DFT results

| formula | space group | theory | energy of formation [eV/atom] |
|---|---|---|---|
| ordered Cs₀.₅Rb₀.₅ClF₄ | I4̄, tetragonal | r²SCAN | -1.53 |
| TlIn₄S₅Br | P2₁/m, monoclinic | r²SCAN | -0.79 |
| MgGa₃Al₂ | Cmmm, orthorhombic | r²SCAN | 0.02 |
| Nb₄ZnSnC₂ | P6̄m2, hexagonal | r²SCAN | -0.44 |
| ordered In₀.₅GaAl₀.₅S₃ | C2/c, monoclinic | r²SCAN | -0.87 |
| In2Ga4Sn | Cmmm | r²SCAN | 0.13 |
| NpHTeI | R3m, rhombohedral | r²SCAN+rVV10 | -0.93 |
| Mn₃GeO₆ | R3, rhombohedral | r²SCAN+U | -1.99 |
| NaNpPd₂P₂ | P3̄m1, trigonal | r²SCAN | -0.88 |
| Y4CoSe3 | P2/c | r²SCAN | -1.55 |
| C₈HCsN₄O₂ | P1̄, triclinic | r²SCAN+rVV10 | -0.20 |
| RbNa₂InF₆ | R3, rhombohedral | r²SCAN | -2.93 |